First-principles data

At the DD-PBE0 on HSE06 geometries level, the v_{Si}–Te_{Si} center in diamond cubic Si (Fd-3m) (charge -1, spin 1/2, about Cs symmetry, nucleus: Si with 4 Si at 2.36 to 2.41 Å, 2.41 Å from the atom with the most spin, mean of 2 alike) (remark: the isotropic part lacks core polarization) shows a ²⁹Si isotropic hf coupling (Axx + Ayy + Azz)/3 of -37.2 MHz and an anisotropic part b of the silicon-29 hyperfine interaction (where A∥ = a + 2b) of -5.37 MHz.
At the r2SCAN on HSE06 geometries level, interstitial W in 4H-SiC (P63mc) (4H polytype, charge +1, spin 1/2, about C3v symmetry, nucleus: Si with 4 C at 1.86 to 1.89 Å, 4.93 Å from the atom with the most spin, mean of 3 alike) (remark: the isotropic part lacks core polarization) shows a ²⁹Si isotropic hf coupling (Axx + Ayy + Azz)/3 of -6.93 MHz and an anisotropic part b of the silicon-29 hyperfine interaction (where A∥ = a + 2b) of -0.40 MHz.
At the r2SCAN on HSE06 geometries level, the Mn_{Si} defect in beta-Si3N4 (P6_3/m) (charge 0, spin 3/2, about Cs symmetry, nucleus: Si with 4 N at 1.72 to 1.74 Å, 3.07 Å from the atom with the most spin) (remark: the isotropic part lacks core polarization) shows a ²⁹Si isotropic hf coupling (Axx + Ayy + Azz)/3 of -3.04 MHz and an anisotropic part b of the silicon-29 hyperfine interaction (where A∥ = a + 2b) of -0.61 MHz.
At the r2SCAN on HSE06 geometries level, the H_{i}–C_{Si} center in low quartz (SiO2) (charge 0, spin 1/2, about C1 symmetry, nucleus: Si with 4 O at 1.60 to 1.61 Å, 2.93 Å from the atom with the most spin) (remark: this charge is never the stable one; the isotropic part lacks core polarization) shows a ²⁹Si isotropic hf coupling (Axx + Ayy + Azz)/3 of -16.4 MHz and an anisotropic part b of the silicon-29 hyperfine interaction (where A∥ = a + 2b) of -2.40 MHz.